First-principles data

* Mo3S2SeTe3 (space group Cm, no. 8), under an applied pressure of 6 GPa: HSE06+D3(BJ) calculated electronic band gap 0.6 eV
* Ti3Pd (space group Pm-3n, no. 223): DFT (LDA) ΔHf -0.4 eV/atom